Calculated properties

## RaBiSbO6 (#5)
OFR2 results
remark: doubtful: it includes the strain energy of another functional's geometry
enthalpy of mixing ΔH_mix from the P-31m end members RaBi2O6 and RaSb2O6: 2.780 meV per atom

## Ra2BiSb3O12 (#5)
OFR2 results
remark: doubtful: it includes the strain energy of another functional's geometry
enthalpy of mixing ΔH_mix from the P-31m end members RaBi2O6 and RaSb2O6: 2.330 meV per atom